Calculated properties

Q: What does r2SCAN+rVV10 give for KCuSeBr6 (space group C2, monoclinic)?
A: The mean atomic volume is 31.0 Å^3/atom.